fcc Cu / r2SCAN / bulk modulus: 164 GPa; vs lab value: bulk modulus = 140 GPa (293 K, soft)
w-BN [P6_3mc, No. 186] / optB88-vdW / bulk modulus: 375 GPa; vs lab value: bulk modulus = 375 GPa (wurtzite)